Computed values

TaHCp2(NH) adsorbed on N-terminated ε-TaN(10-11) by rev-vdW-DF2 -> shortest adsorbate-to-substrate Ta–N bond distance 2.04 Å, minimum Ta(ads)-Ta(surf) bond distance 2.94 Å, shortest adsorbate-to-substrate C–Ta bond distance 2.16 Å, shortest adsorbate-to-substrate N–Ta bond distance 2.17 Å, d_max(C-C) within the adsorbate 1.54 Å, longest Ta-C bond length in the adsorbate 2.60 Å